Calculated properties

## MgPt3O6 (Cmmm)
DFT (r2SCAN) results
calculated minimum direct energy gap: 0.56 eV
calculated E_gap with SO coupling: 0.50 eV

## orthorhombic Nb1 Sn1 Ti1 Zn1 (Pmmm)
DFT (r2SCAN) results
modulus of rigidity (G): 66.7 GPa
modulus of elasticity: 172 GPa
Poisson's ratio σ: 0.29
crystal density: 7.79 g/cm³
bulk modulus −V(∂P/∂V): 134 GPa
Ranganathan–Ostoja-Starzewski anisotropy index: 1.5